Simulation summary

compound; symmetry; case; theory; result
In4NSb3; R3m; at 4.5 GPa; DFT-r2SCAN; density of states within about 0.2 eV of the Fermi level 0.154 states/eV per atom
WMn2AlB4; Pmmm; -; DFT-PBEsol; "density of states within about 0.2 eV of the Fermi level 0.441 states/eV per atom; spin polarisation near the Fermi level 18.33 %; largest spin moment on one atom 1.206 μB; magnetocrystalline anisotropy (positive for an easy axis) 0.018 meV/atom; magnetocrystalline anisotropy per volume (positive for an easy axis) 0.313 MJ/m³; orbital moment of the most magnetic element 0.001 μB"
Ga2P2Se3Te3; P2/m; -; DFT (LDA); density of states within about 0.2 eV of the Fermi level 0.311 states/eV per atom
HfZrAg8; C2/m; -; r2SCAN+SOC; density of states within about 0.2 eV of the Fermi level 0.422 states/eV per atom